Computed values

[harmonic transition-state theory on rev-vdW-DF2] Mo(110) surface reaction cyclo[CH(O)CH2CH2CHCHCH]* → 1,3-cyclohexadiene* + O*, chd: 1,3-cyclohexadiene (remark: this method missed its lab check on barriers): log₁₀ of the forward rate constant kf (s⁻¹) at 200 °C = 9.9, log₁₀ of the forward rate constant kf (s⁻¹) at 300 °C = 10.6, log₁₀ of the forward rate constant kf (s⁻¹) at 400 °C = 11.1, log10(k_rev/s⁻¹) at 300 °C, per site at unit coverages = -2.0
[harmonic transition-state theory on r²SCAN+rVV10//rev-vdW-DF2] surface reaction CH3N_ads → CH3_ads + N_ads on single-crystal Ru(0001) (remark: the same calculation in rev-vdW-DF2 missed its lab check on barriers): log₁₀ of the forward rate constant kf (s⁻¹) at 200 °C = -1.9, log₁₀ of the forward rate constant kf (s⁻¹) at 300 °C = 0.8, log₁₀ of the forward rate constant kf (s⁻¹) at 400 °C = 2.7, log10(k_rev/s⁻¹) at 300 °C, per site at unit coverages = -3.7